Calculated properties

formula & symmetry & method & result \\
\hline
triclinic C$_{13}$H$_9$Cl$_2$NO$_3$S & P$\bar{1}$, #2 & r2SCAN+rVV10 & volume 11.2 Å³/atom \\
orthorhombic Pd$_3$RhLa$_4$ & Pmm2, #25 & DFT (r2SCAN) & colour CIELAB (L*) 76; colour CIELAB (a*) 0.00; colour CIELAB (b*) 5; colour CIELAB (C*) 5 \\
tetragonal In$_5$RhBa & P4/mmm, #123 & DFT (r2SCAN) & resistivity times mean free path along worst axis 28.2 ×10⁻¹⁶ Ω m² \\
Li3MnAl2O6 & P-1 & r2SCAN+U & mean Bader charge (Li) 0.90 e; mean Bader charge (Mn) 1.78 e; mean Bader charge (Al) 2.57 e; mean Bader charge (O) -1.60 e \\
rhombohedral Bi$_2$AgK$_5$ & R$\bar{3}$m, #166 & r2SCAN+rVV10 & hole mass (in the ab plane) 3.0 m_e; hole mass (along c) 1.6 m_e \\
orthorhombic ZnPt$_2$Pd$_2$ & Immm, #71 & DFT (r2SCAN) & unscreened plasma energy of free electrons 4.87 eV; least unscreened plasma energy over polarisations 2.89 eV; lowest plasmon 22.12 eV; plasmonic quality −ε1/ε2 at 633 nm 0.61; sunlight absorbed by an opaque piece 30 %; daylight through a 10 nm film 20 % \\
monoclinic AlPd$_2$Sc$_2$ & C2/c, #15 & DFT (r2SCAN) & quadrupole coupling size (Pd) 210 MHz; highest NQR line (Pd) 60.8 MHz; field gradient Vzz (Al) -1.73 ×10²¹ V/m²; field gradient's asymmetry (Al) 0.34; quadrupole coupling size (Al) 6.12 MHz; highest NQR line (Al) 1.80 MHz \\
orthorhombic PtPd$_3$B & Imma, #74 & DFT (r2SCAN) & colour CIELAB (L*) 81; colour CIELAB (a*) 0.00; colour CIELAB (b*) 7; colour CIELAB (C*) 7 \\
Sc8RuSn2 & Immm & DFT (r2SCAN) & log moment slope with log volume 0.49; hydrostatic bulk modulus 73.8 GPa \\
rhombohedral NpGaCl$_4$ & R$\bar{3}$m, #166 & hybrid DFT (HSE06) & calculated band gap 3.40 eV \\
orthorhombic LMP (LiMnPO$_4$) & Pnma, #62 & r2SCAN+U & hole mass (along a) 3.6 m_e; hole mass (along b) 5.7 m_e \\
LaMoN3 & Pm & DFT (r2SCAN) & electrons per atom (filled shells, N 2p) 3.9; band centre from the valence band top (filled shells, N 2p) -2.92 eV \\